Simulation summary

Q: What does r2SCAN+rVV10 give for the band of the rock of CH3 bonded to N (mixed with the N-C stretch of CH3 bonded to N; antisymmetric deformation of CH3 bonded to N; the highest in wavenumber of 3 such; one mode per cell) at the reacting site after the step O-Hf(C5H5)(NMe2)2* → O-HfH(C5H5)(NMe2)* + MeN=CH2 (earlier: HfCp(NMe2)3 binds at O-H and loses NMe2 as HNMe2) on low-cristobalite SiO<sub>2</sub>(101) (single-silanol coverage: 4.9 nm⁻²) (cell area 1.6 nm²) (remark: such values missed their lab check in r2SCAN+rVV10; the product may have lower forms)?
A: The harmonic wavenumber is 1286 cm-1.